First-principles data

Formula	System	Functional	Remark	Bader charge on the attacked W atom [e]	Bader charge on the leaving O atom [e]	AIM charge on the fluorine atom from the reactant molecule [e]	AIM charge on the hydrogen atom being transferred [e]
vitreous WO₃	reaction W-O + HF → W-F + H-O of one molecule with one W-O bond, at one 1.93 Å bond picked as typical, with the attacked W bonded to 6 O, and the leaving O to 2 W at an angle of 109° to the bond, at the transition state	r2SCAN+rVV10	a learned potential made the glass; its cells are open ones, with large voids; the attacked bond doesn't fully break	3.10	-1.12	-0.70	0.71